r2SCAN+rVV10 gives Rb2Tl3I5 (rubidium thallium iodide) (No. 12) an E_hull of 48 meV per atom, an E_coh of 2.67 eV/atom, a crystal density of 5.25 g cm⁻³ and a ΔHf (incl. SOC) of -1.017 eV/atom.